Simulation summary

| Formula | Space group | Theory | Enthalpy of formation [eV/atom] |
|---|---|---|---|
| Y$_4$PdGa$_{12}$ | Im$\bar{3}$m | r2SCAN | -0.64 |